Calculated properties

Crystal & Space group & Case & Functional & Remark & Al–N distance to the 4 nearest N neighbors [Å] & Longitudinal force constant Φ$_{L}$(Al–N) for the 4 N atoms nearest to Al [eV/Å²] \\
\hline
β-N$_{4}$Si$_{3}$ & P6$_{3}$/m & Al dopant on a Si site, charge -1 & DFT-HSE06 & its small supercell probably lowers the symmetry & 1.83 & 12.7 \\